formula & case & theory & remark & reaction free energy at 25 °C [kJ mol⁻¹] \\
\hline
formation of SiF$_{2}$(OH)$_{2}$ and H$_{2}$ from H$_{2}$O and SiHF$_{2}$(OH) in aqueous solution & 1 M undissociated species in pure water, implicit solvent only & PBE0-D3(BJ)/SMD//B3LYP-D4 & checked against only a few measurements & -79.9 \\